[r2SCAN+rVV10//rev-vdW-DF2] SiHN(CH3)2_ad → N(CH3)2_ad + SiH_ad on NiSi(010) (Ni/Si-term., b < a < c) (remark: the same calculation in rev-vdW-DF2 missed its lab check): activation barrier from the adsorbed reactant = 0.35 eV
[r2SCAN+rVV10] clean (110) surface of GaSb, reaction N (adatom) + Sb (top layer) → N (top layer) + Sb (adatom) (incorporation of an adatom), surface supercell of 1.58 nm² (remark: not checked against measurements; includes a rearrangement of the surface): incorporation energy (negative if favourable) = -0.92 eV
[PBEsol] Si0.5Ge0.5(100), with OH on each dimer's Si and H on its Ge, on alternate sides of the row, band of the Ge-H stretch of GeH bonded to three Si (one mode per cell) at the reacting site after the step O-H* + MoO2Cl2 → O-MoO2Cl* + HCl, 1.2 nm² cell (remark: one random arrangement of the alloy; the product may have lower forms): harmonic wavenumber = 2032 cm-1
[rev-vdW-DF2] bare Rh(111), band of the C-C stretch of CH bonded to two C and Rh (mixed with the bend of CH bonded to two C and Rh; the higher in wavenumber of 2 such; 2 modes per cell) at the reacting site before the step C5H5* + H* → CpH (earlier: CpH dissociates at a bond to H), 1.0 nm² cell: mean length of the stretching bonds = 1.464 Å
[PBEsol] InP [No. 216], ordered alloy with carbon at a site fraction x = 1/8 on the phosphorus sublattice, In8P7C (F-43m), uncharged cell, pure shear stress on (111) along [11-2], other stresses zero: true shear stress (at 21% shear strain) = 3.22 GPa, true shear stress (at 24.5% shear strain) = 3.46 GPa, true shear stress (at 28% shear strain) = 3.62 GPa, true shear stress (at 31.5% shear strain) = 3.66 GPa, true shear stress (at 33.2% shear strain) = 3.61 GPa, true shear stress (at 35% shear strain) = 3.47 GPa
[r2SCAN] In-Zn-O in the amorphous phase (In:Zn at. ratio 1:5), Zn atom (bonded to 4 O at 1.93 to 2.04 Å) (the lower in coupling of 2 such), melt-quench model no. 6, without defects (remark: such values missed their lab check; a learned potential made the glass): quadrupole coupling C_Q of ⁶⁷Zn = -20.4 MHz, field-gradient asymmetry η = 0.22
[r2SCAN+rVV10] single V atom on freestanding 1T-PtS2 monolayer with two S vacancies at nearest sites on opposite faces (remark: this method missed its lab check; the empty opening is metastable; a lower state that displaces an atom of the sheet isn't counted): binding energy (at its deepest site, against the free atom, positive if bound) = 5.00 eV, energy relative to bulk V (at its deepest site) = -0.08 eV
[PBEsol] rock salt Zn0.67Mg0.33O with Zr on 4.17% of the cation sites and compensating vacancies on 4.17% of the cation sites, stress-free, one quasi-random Zn28Mg16Zr2O48 cell (remark: the same calculation in r2SCAN+rVV10 missed its lab check): energy relative to the wurtzite phase = 15.3 meV per formula unit
[r2SCAN + T-matrix and Boltzmann transport] Si-I, palladium interstitial defect (Pd_i), uncharged defects at 1E20/cm3, 300 K, relaxation-time approx. (remark: this method missed its lab check; rough, as an atom is too loosely held to be harmonic): phonon frequency (below which 50% of the heat is carried) = 3.5 THz, phonon mean free path (below which 50% of the heat is carried) = 110 nm
[optB88-vdW//rev-vdW-DF2] reaction Si2Cl6* → 2 SiCl3* on Ni-terminated δ-Ni2Si(100) (axes b < a < c) precovered with 1.9 CH2CHCH2 per nm², A = 1.05 nm² (remark: the same calculation in rev-vdW-DF2 missed its lab check on clean surfaces' barriers; the barrier may be too high, as the path starts above the reactants' lowest state; the layer rearranges into a higher form than its reference, and a lower one may exist; the clean surface's value is doubtful; it binds differently on the clean surface): energy of the transition state less that on the clean surface, both relative to the gas = 1.05 eV
[r2SCAN] In-Ga-O in the amorphous phase (In:Ga at. ratio 1:5), O atom (bonded to 1 In and 2 Ga; 2.61 Å from the defect) at interstitial H (charge -1; as H on metal; nearest metals Ga at 1.6 Å, In at 2.1 Å, Ga at 3.0 Å, Ga at 3.0 Å and Ga at 3.3 Å) (remark: not checked against measurements; a learned potential made the glass; usually not the lowest form at this charge; without the cell's charged background, about 0.2 eV higher per unit of positive charge; with the core hole its sign may differ): initial-state O 1s binding-energy shift (relative to its element's mean in the defect-free film) = -0.40 eV, initial-state O 1s binding-energy shift (relative to the same atom without the defect) = 0.03 eV
[r2SCAN with half a core hole] non-crystalline In–Ga–Zn oxide with [In]:[Ga]:[Zn] = 1:4:1, O atom (neighbours Ga at 1.93 Å (which has 4 O), Zn at 1.97 Å (4 O), In at 2.24 Å (5 O), In at 2.25 Å (4 O); 2.79 Å from the defect) at an O vacancy (charge 0; the missing O was bonded to 1 In and 2 Ga; nearest metals In at 1.1 Å, Ga at 1.5 Å, Ga at 3.2 Å, Ga at 3.3 Å and Ga at 3.4 Å) (remark: such values missed their lab check; a learned potential made the glass; includes a lasting rearrangement of the glass): shift of the onset of the O K-edge absorption (relative to the same atom without the defect) = -0.29 eV, shift of the centroid of the O K-edge absorption (relative to the same atom without the defect) = -0.28 eV